Simulation summary

[DFT (PBEsol)] RhMnHf2 (space group #123): N(E) within ~0.2 eV of EF = 0.302 states/eV per atom, ⟨vF⟩ = 3.867 10⁵ m/s
[HISS] PdPt2Y (space group #123): N(E) within ~0.2 eV of EF = 0.300 states/eV per atom, ⟨vF⟩ = 7.617 10⁵ m/s
[DFT (PBEsol)] hcp Ir (space group P63/mmc): N(E) within ~0.2 eV of EF = 1.156 states/eV per atom, G_Hill = 161.8 GPa, VRH-averaged elastic modulus E = 426.2 GPa, total energy with respect to the face-centered cubic phase = 81.44 meV/atom, Hill-averaged Poisson ratio = 0.317, polycrystalline longitudinal sound velocity = 5.171 km s⁻¹ [measured: Ir (A1 (fcc), Fm-3m): Poisson's ratio 0.262; Ir (Fm-3m): longitudinal speed of sound 5.38 km/s (298 K); Ir (fcc, Fm-3m): shear modulus 210 GPa (293 K), Young's modulus 524 GPa]
[HISS+SOC] ZnCuPtTi (space group #119): N(E) within ~0.2 eV of EF = 0.516 states/eV per atom, ⟨vF⟩ = 4.279 10⁵ m/s
[DFT (r2SCAN)] In2Ni3Se2 shandite, under biaxial strain of -2.25% in the (11-20) plane: N(E) within ~0.2 eV of EF = 0.481 states/eV per atom, total energy per atom referenced to zero strain = 7.680 meV/atom, mean in-plane stress (negative in compression) = -3.301 GPa
[MN15-L] Ru2TiSb (space group #123): N(E) within ~0.2 eV of EF = 0.569 states/eV per atom, ⟨vF⟩ = 3.483 10⁵ m/s
[AM05] In2Cu4TiHf (space group #123): N(E) within ~0.2 eV of EF = 0.411 states/eV per atom
[PBEsol+SOC] TiW4Ta (space group #35): N(E) within ~0.2 eV of EF = 0.844 states/eV per atom